Formula; Symmetry; System; Functional; Result
V₁₅Al; No. 221; -; DFT-LDA; DOS within ~0.4 eV of EF 1.444 states/eV per atom
Na₂Li₂HfO₄; No. 12; neutral V_Na, 27-atom supercell; r2SCAN meta-GGA; "total spin moment per cell 1 μ_B; highest spin moment of any atom 0.290 μ_B"
PdSiGe₂P₂; No. 1; -; DFT (PBEsol); formation energy per atom -0.25 eV atom⁻¹
Sc₅Ag₄Al; No. 123; neutral V_Al, 40-atom supercell, referenced to the pure elements; r2SCAN meta-GGA; defect formation enthalpy ΔHf 1.80 eV